Within LAK on r2SCAN geometries, an In atom (bonded to 6 O; to 5 O without the defect; 3.47 Å from the defect) at an O vacancy (charge +2; the missing O was bonded to 4 In; nearest metals In at 1.9 Å, In at 2.3 Å, In at 2.6 Å, In at 2.8 Å and In at 3.0 Å) in amorphous In2O3 (remark: such values missed their lab check, which had only other elements; a learned potential made the glass) is found to have a ¹¹⁵In NQCC (C_Q) of 317 MHz.

Within r2SCAN meta-GGA, an In atom (bonded to 6 O at 2.08 to 2.25 Å) in amorphous InGaZnO_x (In/Ga/Zn molar ratio 1/4/1) (non-defective cell, melt-quench realization 2) (remark: such values missed their lab check, which had only other elements; a learned potential made the glass) is found to have a ¹¹⁵In NQCC (C_Q) of 154 MHz and an EFG asymmetry parameter η of 0.87.